First-principles data

SrCa3Se4 (Cmmm, #65), 600 K | r2SCAN+rVV10 | median heat-carrier MFP 19 nm | median group velocity of heat-carrying phonons 2.4 km s⁻¹ | thermal-conductivity-weighted median phonon lifetime 8.4 ps